Simulation summary

Q: What does harmonic transition-state theory on RPBE//rev-vdW-DF2 give for RuH(PF2)(PF3)2* dissociation into RuH(PF2)(PF3)* and PF3* on Ru(0001) (remark: an earlier saddle may be higher)?
A: The log10 of the forward rate constant in s⁻¹ (200 °C) is 2.4, the log10 of the forward rate constant in s⁻¹ (300 °C) is 4.2, the log10 of the forward rate constant in s⁻¹ (400 °C) is 5.5 and the log10 of the backward rate constant in s⁻¹ (300 °C, per site at unit coverages) is 3.5.